Simulation summary

Calculations on a film, in (11-20) orientation, of N2 Sc1 Y1 (thickness ≈ 8 Å, Bi substituted for the outermost Sc) with PBEsol yield a mean nearest-neighbour distance of 2.168 Å, a geometric thickness (center to center of the outermost atoms) of 6.015 Å and a nearest-neighbour distance from a substitution site to the rest of the slab of 2.260 Å.

With PBEsol, we obtain for α-zirconium monosilicide (010) in #62 (7.5 Å thick) a mean nearest-neighbour distance of 2.539 Å, a film thickness (nucleus to nucleus) of 5.765 Å and a separation of the closest pair of atoms of 2.393 Å.

Calculations on the (010) facet of HfZrO4 (HZO) in #59 (7.1 Å thick) with r²SCAN yield a mean nearest-neighbour distance of 2.012 Å, a film thickness (nucleus to nucleus) of 5.662 Å and a separation of the closest pair of atoms of 1.981 Å.

Calculations on Ge3 Pd1 Pt5 (010) in #38 (17.6 Å thick) with PBEsol yield a mean nearest-neighbour distance of 2.489 Å, a film thickness (nucleus to nucleus) of 15.78 Å and a separation of the closest pair of atoms of 2.372 Å.

Calculations on Al1 In1 N2 (11-20) in #156 (9.9 Å thick) with PBEsol yield a mean nearest-neighbour distance of 1.922 Å, a film thickness (nucleus to nucleus) of 8.694 Å and a separation of the closest pair of atoms of 1.812 Å.

With PBE+D3(BJ), we obtain for a sheet of TiSnS2Se2 in P2/m (1 layer) a mean nearest-neighbour distance of 2.526 Å, a geometric thickness (center to center of the outermost atoms) of 3.279 Å, an a-axis lattice constant of 3.523 Å and a cell parameter along the b axis of 6.424 Å.

With PBEsol, we obtain for cubic sodium bismuthide (110) (5.4 Å thick) a mean nearest-neighbour distance of 3.136 Å, a film thickness (nucleus to nucleus) of 3.099 Å and a separation of the closest pair of atoms of 3.102 Å.

Calculations on Cu5 Pd1 (100) in #12 (6.3 Å thick) with PBE yield a mean nearest-neighbour distance of 2.570 Å, a film thickness (nucleus to nucleus) of 4.309 Å and a separation of the closest pair of atoms of 2.560 Å.

Calculations on Ni3 Sb2 Sn2 (001) in #12 (15.4 Å thick) with PBEsol yield a mean nearest-neighbour distance of 2.556 Å, a film thickness (nucleus to nucleus) of 13.45 Å and a separation of the closest pair of atoms of 2.441 Å.

With PBEsol, we obtain for Cr1 Mn2 Se3 (100) in #71 (3.7 Å thick) a mean nearest-neighbour distance of 2.470 Å, a film thickness (nucleus to nucleus) of 4.075 Å and a separation of the closest pair of atoms of 2.462 Å.

With PBEsol, we obtain for Co2 Fe1 Ni4 (11-20) in #166 (6.1 Å thick) a mean nearest-neighbour distance of 2.363 Å, a film thickness (nucleus to nucleus) of 4.924 Å and a separation of the closest pair of atoms of 2.317 Å.

With PBEsol, we obtain for C1 Cr1 Hf2 N2 (11-20) in #156 (9.5 Å thick) a mean nearest-neighbour distance of 2.059 Å, a film thickness (nucleus to nucleus) of 7.863 Å and a separation of the closest pair of atoms of 1.846 Å.